Compound & Symmetry & System & Method & Distance from the Zn atom to its nearest neighbour, P (charge +2) [Å] \\
\hline
ordered Ga0.75Al0.25P & P-43m & Zn interstitial (Zn_i), alloy with an ordered atomic arrangement & DD-RSH-CAM & 2.40 \\